Computed values

[PBE] Ta5NbN3 [Cm], +2% biaxial strain in the (001) plane: D(E) averaged from about 0.2 eV below to about 0.2 eV above EF = 0.379 states/eV per atom, total energy per atom referenced to zero strain = 14.07 meV per atom, mean in-plane normal stress in the tension-positive convention = 8.659 GPa
[PBEsol] TaP [P63/mmc]: D(E) averaged from about 0.2 eV below to about 0.2 eV above EF = 0.341 states/eV per atom, average electron speed at the Fermi level = 3.844 10⁵ m/s
[PBEsol] hexagonal AlLiPI [P6_3mc, No. 186], (0001) biaxial strain, ε = +1% (remark: doubtful): D(E) averaged from about 0.2 eV below to about 0.2 eV above EF = 0.157 states/eV per atom
[PBE] orthorhombic W5Ti2 [Fmmm, No. 69]: D(E) averaged from about 0.2 eV below to about 0.2 eV above EF = 0.878 states/eV per atom
[PBEsol] lanthanum diiodide, nanosheet, both in-plane lattice constants changed by +0.8%: D(E) averaged from about 0.2 eV below to about 0.2 eV above EF = 0.378 states/eV per atom, total energy per atom referenced to zero strain = 1.376 meV per atom, mean normal membrane stress (tension positive) = 0.563 N/m
[PBE] trigonal MoVTe2 [P-3m1, No. 164], constrained to the VMoSe2 lattice (remark: doubtful): D(E) averaged from about 0.2 eV below to about 0.2 eV above EF = 0.663 states/eV per atom, average electron speed at the Fermi level = 4.342 10⁵ m/s
[PBEsol] hexagonal NiMnP [P-62m, No. 189], (11-20) biaxial strain, ε = +0.8%: D(E) averaged from about 0.2 eV below to about 0.2 eV above EF = 0.603 states/eV per atom, spin polarization near the Fermi level = -62.65 %, maximum spin magnetic moment on a single atom = 2.310 μB, total energy per atom referenced to zero strain = 1.242 meV per atom, mean in-plane normal stress in the tension-positive convention = 2.546 GPa
[GFN1-xTB (tight binding)] trigonal Si5C [P3m1, No. 156]: D(E) averaged from about 0.2 eV below to about 0.2 eV above EF = 0.037 states/eV per atom
[r2SCAN] orthorhombic W3GeV5 [Fmm2, No. 42]: D(E) averaged from about 0.2 eV below to about 0.2 eV above EF = 0.944 states/eV per atom
[rev-vdW-DF2] orthorhombic FeRuBi2O6 [Pmm2, No. 25], (100) biaxial strain, ε = +1% (remark: doubtful): D(E) averaged from about 0.2 eV below to about 0.2 eV above EF = 0.389 states/eV per atom, spin polarization near the Fermi level = -60.34 %, maximum spin magnetic moment on a single atom = 3.502 μB, total energy per atom referenced to zero strain = 0.690 meV per atom, mean in-plane normal stress in the tension-positive convention = 0.998 GPa
[PBE] hcp Fe [P63/mmc], +1.5% biaxial strain in the (10-10) plane (remark: doubtful): D(E) averaged from about 0.2 eV below to about 0.2 eV above EF = 1.337 states/eV per atom, average electron speed at the Fermi level = 3.480 10⁵ m/s, total energy per atom referenced to zero strain = 8.272 meV per atom, mean in-plane normal stress in the tension-positive convention = 8.678 GPa
[PBEsol] tetragonal Ni3Pt3FeMn [P-4m2, No. 115]: D(E) averaged from about 0.2 eV below to about 0.2 eV above EF = 0.796 states/eV per atom, spin polarization near the Fermi level = -19.52 %, maximum spin magnetic moment on a single atom = 3.406 μB